First-principles data

Task: estimate the SevenNet-l3i5 (machine-learned potential) result for Ba3Be3As2PH3 (R3).
Answer: volume 18.8 Å³/atom

Q: What does r2SCAN give for ZrNbCGe (P-3m1)?
A: The volume is 15.4 Å³/atom.

Task: estimate the HSEsol result for Ta2Nb3Au (Cmmm).
Answer: volume 17.3 Å³/atom

Task: estimate the PBEsol result for Al₄CaIr₂Rh (R3̄m, rhombohedral).
Answer: volume 16.4 Å³/atom